Computed values

* Si0.5Ge0.5(100)-2×1 with 1 ML of H (one on every dimer atom), N atom (in F2N; bonded to 2 F, and to Ge of the surface) of reacted NF3 (split into F2N (on Ge) and F (on Si)), adsorption density 0.82 nm⁻²: r2SCAN+rVV10 (remark: one random arrangement of the alloy; other products may be lower) min. N-F bond distance 1.42 Å, distance from N to its farthest bonded F neighbor 1.43 Å, N(adsorbate)-Ge(surface) bond distance 1.98 Å, height above the topmost non-hydrogen atom of the adsorbate-free surface 1.9 Å
* amorphous In-Ga mixed oxide with a molar In-to-Ga ratio of 1:2, O atom (neighbours Ga at 1.85 Å (which has 4 O), Ga at 1.88 Å (4 O), In at 2.09 Å (5 O); 2.36 Å from the defect) at interstitial H (charge 0; as H on metal; nearest metals Ga at 2.0 Å, Ga at 2.7 Å, Ga at 2.8 Å, Ga at 3.0 Å and Ga at 3.1 Å): r2SCAN (remark: a learned potential made the glass; this form is never the stable one in HSE06) one-third of the trace of the ¹⁷O hyperfine tensor -39.1 MHz, smallest-magnitude principal value of the ¹⁷O hyperfine tensor -30.2 MHz, intermediate-magnitude principal value of the ¹⁷O hyperfine tensor -30.8 MHz, largest-magnitude principal value of the ¹⁷O hyperfine tensor -56.4 MHz